Calculated properties

When TiI3 adspecies on the Si termination of C54 TiSi2(111) is calculated with rev-vdW-DF2, the adsorption-induced change in zero-point energy is 0.01 eV, the Bader net charge Q_ads is -0.18 e, the change in work function due to adsorption of one adsorbate per 1.36 nm² is 0.10 eV and the highest harmonic wavenumber of the adsorbate is 206 cm^-1. We ran rev-vdW-DF2 on BH2OC(CF3)(CHC(CF3)(O)) on Ir(111) (remark: a bond is so stretched that an adsorbate may be little more than its pieces; some starts fell apart, so it may be short-lived) and found that its adsorption-induced change in zero-point energy is -0.18 eV, its Bader net charge Q_ads is -0.72 e, its change in work function due to adsorption of one adsorbate per 1.61 nm² is 0.14 eV and its highest harmonic wavenumber of the adsorbate is 3052 cm^-1.